We ran r2SCAN on triclinic Ge$_2$O$_5$W (space group P$\bar{1}$) and found that its formation energy per atom is -1.76 eV/atom.